formula  symmetry  system  theory  mean atomic volume [Å³/atom]
CdHfSi2O7  C2  -2.4% biaxial strain in the (100) plane  PET-OMat-S (machine-learned potential)  12
intermetallic TiW  R-3m, rhombohedral  -  DFT (r2SCAN)  16
Al<sub>6</sub>N<sub>5</sub>As  P3m1, trigonal  -  PET-OMat-S (machine-learned potential)  13
ordered WS<sub>0.5</sub>Se<sub>1.5</sub>  P3m1, trigonal  -  DFT-LDA  19